Calculated properties

According to r²SCAN, LaZnAl2Si [I4mm] has a relative increase in electrical resistivity with temperature at room temperature of 0.38 % per K, an electrical resistivity at 77 K of 3.5 μΩ·cm, a 8 nm wire resistivity at room temperature along the best of three axes of 32 μΩ·cm, a 300 K current-weighted mean free path of conduction electrons of 6.0 nm, a Drude scattering time τ at room temperature of 8.0 fs and a carrier thermal conductivity at room temperature according to the Wiedemann–Franz law of 29 W/(m K).

According to r²SCAN, NiBi<sub>2</sub> [C2/m, monoclinic] has a relative increase in electrical resistivity with temperature at room temperature of 0.34 % per K, an electrical resistivity at 77 K of 7.7 μΩ·cm, a 8 nm wire resistivity at room temperature along the best of three axes of 35 μΩ·cm, a 300 K current-weighted mean free path of conduction electrons of 5.2 nm, a Drude scattering time τ at room temperature of 8.0 fs and a carrier thermal conductivity at room temperature according to the Wiedemann–Franz law of 21 W/(m K).

At the r²SCAN level, LaNi2P2 [I4/mmm] shows a relative increase in electrical resistivity with temperature at room temperature of 0.36 % per K, an electrical resistivity at 77 K of 6.9 μΩ·cm, a 8 nm wire resistivity at room temperature along the best of three axes of 42 μΩ·cm, a 300 K current-weighted mean free path of conduction electrons of 3.2 nm, a Drude scattering time τ at room temperature of 5.9 fs and a carrier thermal conductivity at room temperature according to the Wiedemann–Franz law of 18 W/(m K).

According to r²SCAN, SrMg<sub>12</sub> [I4/mmm, tetragonal] has a relative increase in electrical resistivity with temperature at room temperature of 0.37 % per K, an electrical resistivity at 77 K of 1.9 μΩ·cm, a 8 nm wire resistivity at room temperature along the best of three axes of 21 μΩ·cm, a 300 K current-weighted mean free path of conduction electrons of 15 nm, a Drude scattering time τ at room temperature of 19 fs and a carrier thermal conductivity at room temperature according to the Wiedemann–Franz law of 57 W/(m K).

According to r²SCAN, Sc<sub>2</sub>CoNiAl [Imm2, orthorhombic] has a relative increase in electrical resistivity with temperature at room temperature of 0.37 % per K, an electrical resistivity at 77 K of 3.3 μΩ·cm, a 8 nm wire resistivity at room temperature along the best of three axes of 17 μΩ·cm, a 300 K current-weighted mean free path of conduction electrons of 4.9 nm, a Drude scattering time τ at room temperature of 11 fs and a carrier thermal conductivity at room temperature according to the Wiedemann–Franz law of 30 W/(m K).

According to r²SCAN, RhPtZn<sub>2</sub> [Fm-3m, cubic] has a relative increase in electrical resistivity with temperature at room temperature of 0.35 % per K, an electrical resistivity at 77 K of 0.58 μΩ·cm, a 8 nm wire resistivity at room temperature along the best of three axes of 22 μΩ·cm, a 300 K current-weighted mean free path of conduction electrons of 42 nm, a Drude scattering time τ at room temperature of 40 fs and a carrier thermal conductivity at room temperature according to the Wiedemann–Franz law of 220 W/(m K).

At the PBEsol+SOC level, NaPt<sub>3</sub>B [P6/mmm, hexagonal] shows a relative increase in electrical resistivity with temperature at room temperature of 0.37 % per K, an electrical resistivity at 77 K of 1.7 μΩ·cm, a 8 nm wire resistivity at room temperature along the best of three axes of 16 μΩ·cm, a 300 K current-weighted mean free path of conduction electrons of 15 nm, a Drude scattering time τ at room temperature of 20 fs and a carrier thermal conductivity at room temperature according to the Wiedemann–Franz law of 80 W/(m K).

According to PBEsol+SOC, eta-AuSn4 [Ccce] has a relative increase in electrical resistivity with temperature at room temperature of 0.34 % per K, an electrical resistivity at 77 K of 6.9 μΩ·cm, a 8 nm wire resistivity at room temperature along the best of three axes of 43 μΩ·cm, a 300 K current-weighted mean free path of conduction electrons of 5.4 nm, a Drude scattering time τ at room temperature of 5.8 fs and a carrier thermal conductivity at room temperature according to the Wiedemann–Franz law of 24 W/(m K).